Computed values

| Crystal | Space group | System | Theory | Remark | Result |
|---|---|---|---|---|---|
| PuRh3 | Pm-3m | (111)-oriented surface, 6.8 Å film | SCAN+rVV10 | - | vacuum work function 4.02 eV |
| ScZr2In3 | Cmmm | (100)-oriented surface, 8.8 Å film | PBEsol | - | near-Fermi-level density of states (DOS, window half-width ≈ 0.2 eV) 0.918 states/eV per atom |
| LiCaSi2 | Pnma | Mg substituting for Li, 12.5% Mg | r²SCAN | - | near-Fermi-level density of states (DOS, window half-width ≈ 0.4 eV) 0.251 states/eV per atom |
| CaCu4P2 | P42/mnm | (001)-oriented surface, 5.6 Å film | PET-OMAD-S (machine-learned potential) | - | surface energy per unit area 1.24 J/m² |
| KLiS | P63/mmc | (11-20)-oriented surface, 8.3 Å film | HSE06 | - | calculated band gap 3.31 eV |
| SrAuSbTe3 | P21/m | (010)-oriented surface, 6.6 Å film | HSE06 | - | calculated direct band gap 1.311 eV |
| CaSn4Se6 | Cmm2 | (010)-oriented surface, 8.8 Å film | PBEsol+D3 | doubtful | near-Fermi-level density of states (DOS, window half-width ≈ 0.2 eV) 0.480 states/eV per atom |
| pyrite-type FeF2 | - | neutral V_F, 24-atom cell | PBEsol | - | mean outward NN displacement Δr around the defect -0.046 Å; greatest distance moved by any host atom 0.555 Å |
| Pt4Pd3Al | I4/mmm | - | r²SCAN | - | lattice constant a 3.905 Å; cell parameter along the c axis 15.58 Å |
| BaRh2Zn | R-3m | (11-20)-oriented surface, 6.6 Å film | r2SCAN+SOC | - | vacuum work function 3.32 eV |
| VWIr2 | P4/mmm | neutral He_i, 32-atom cell | r2SCAN+D3(BJ)+SOC | - | near-Fermi-level density of states (DOS, window half-width ≈ 0.4 eV) 0.704 states/eV per atom |
| Tb2NiAs2 | P63/mmc | Cu_Ni, 1 in 6 | r²SCAN | - | near-Fermi-level density of states (DOS, window half-width ≈ 0.4 eV) 0.766 states/eV per atom; spin polarization near the Fermi level -59.86 %; net spin magnetization integrated over the cell 72.8 μ_B; largest on-site spin moment 5.995 μ_B |